Simulation summary

| Compound | Space group | Case | Method | Work function [eV] |
|---|---|---|---|---|
| anti-CdI2-type ditantalum carbide | - | (10-10)-oriented surface, 8.0 Å thick film | DFT (PBE) | 3.2 |
| orthorhombic intermetallic TaW | Cmmm, #65 | (1 0 0)-oriented surface, 6.4 Å thick film | DFT (r2SCAN) | 4.0 |